As2 Rb2 S1 Se3 in #1, Pb-on-As substitution (site 1 of 2), 1 in 8 | HSE06 | a: 6.843 Å | lattice constant b: 6.945 Å | unit-cell parameter c: 7.008 Å | average of the 4 shortest interatomic distances from the doping site: 2.892 Å | atomic volume change ΔΩ/Ω0: 3.164 %